RPBE on rescaled PBEsol geometries run on cobalt (space group Fm-3m), atomic F adsorbate on the (111)-oriented surface, F* on the fcc site in the middle of the terrace (CN = 3 to terrace Co), one adsorbate per 7.3 Å step length, non-reconstructed (332) vicinal slab, 11.3 Å terraces, close-packed B-step with a triangular microfacet (remark: not checked against measurements) finished: energy relative to the most stable terrace site = 0.06 eV
RPBE on rescaled PBEsol geometries run on aluminum (space group Fm-3m), atomic H adsorbate on the (111)-oriented surface, unreconstructed vicinal (332), close-packed B-type steps (triangular microfacet), terrace width 13.1 Å, one H per 8.5 Å of step length, H at a step site bound to 2 step-edge Al (remark: not checked against measurements) finished: energy relative to the most stable terrace site = -0.07 eV